Calculated properties

## Pb2HgH6 (I4/mmm, tetragonal)
r²SCAN results
formation energy: 0.50 eV/atom

## ordered Ge0.375Si0.625 (R3m, rhombohedral)
GGA-PBE results
formation energy: 0.02 eV/atom

## Ta5HfN6 (P-62m)
optB86b-vdW results
remark: doubtful: it includes the strain energy of another functional's geometry
formation energy: -1.43 eV/atom

## Ca2SnPbO6 (P4/mmm, tetragonal)
MACE-MPA-0 (machine-learned potential) results
formation energy: -1.91 eV/atom

## HNiS2 (Cmcm, orthorhombic)
GGA-PBEsol results
formation energy: -0.26 eV/atom

## YCr2B6 (Immm, orthorhombic)
SevenNet-l3i5 (machine-learned potential) results
formation energy: -0.59 eV/atom

## ordered HTa0.5Nb0.5Se3 (R3, rhombohedral)
LDA results
remark: doubtful: it includes the strain energy of another functional's geometry
formation energy: -0.38 eV/atom

## Mn3FeSiO7 (P63, hexagonal)
PBE+U results
formation energy: -2.20 eV/atom